| crystal | space group | functional | orientationally averaged effective hole mass (harmonic average) [mₑ] |
|---|---|---|---|
| Be2SnGeP4 | I-4, tetragonal | PBEsol+D3 | 0.237 |